Calculated properties

AcGaF6 (R-3m), (11-20) surface, 10.7 Å film by DFT-PBEsol -> valence band maximum below the vacuum level 9.01 eV
(010)-oriented Ca2SiS4 surface (Fddd, No. 70), 11.9 Å slab by DFT-PBEsol -> valence band maximum below the vacuum level 5.95 eV
PdTl2Cl6 (Fm-3m), (111) surface, 11.2 Å film by DFT-r2SCAN -> valence band maximum below the vacuum level 7.29 eV
(001)-oriented wolframite-type GaTaO4 surface (P2/c, No. 13), 7.4 Å slab by SCAN+rVV10 -> valence band maximum below the vacuum level 7.12 eV
(100)-oriented Cd5S2Se3 surface (I-4m2, No. 119), 4.2 Å slab by DFT-HSE06 -> valence band maximum below the vacuum level 6.28 eV
RhClI2 (C2/m, No. 12), two-dimensional (2D) nanosheet, 2-layer slab by MS0 -> valence band maximum below the vacuum level 6.01 eV
(110)-oriented CdO surface (Pm-3n, No. 223), 8.8 Å slab by LAK -> valence band maximum below the vacuum level 5.76 eV
Ca2HgBr6 (C2/m, No. 12), two-dimensional (2D) nanosheet, 2-layer slab by TASK -> valence band maximum below the vacuum level 7.66 eV